Crystal, Case, Method, Remark, "Arrhenius activation energy at 250 °C, relative to the adsorbed state [eV]", "Common logarithm of the forward reaction rate coefficient (per second, from the adsorbed state) at 250 °C", log10 of the reverse rate constant in s⁻¹ at 250 °C, log10 of the reactive uptake coefficient at 250 °C
amorphous SiO2 with 4.1×10¹⁴ OH/cm², "reaction O-[C3H9Si]* + AlCl3 → O-AlCl2* + [C3H9Si]Cl at a full inhibitor layer of (dimethylamino)trimethylsilane (bound by SiMe3(NMe2) + H* → SiC3H9* + C2H7N; 2.8 per nm²), lateral cell area 1.45 nm², under 10 Pa of gas", transition-state theory on ωB97M-V//r²SCAN+rVV10, not checked against measurements; one patch of a glass that a learned potential made; the slab has a lower form; with estimated vibrations, 1.07, 2.4, 6.5, -7.1